Formula, Space group, Method, Formation energy [eV per atom]
Ga3SbP2, Imm2, HSE, -0.38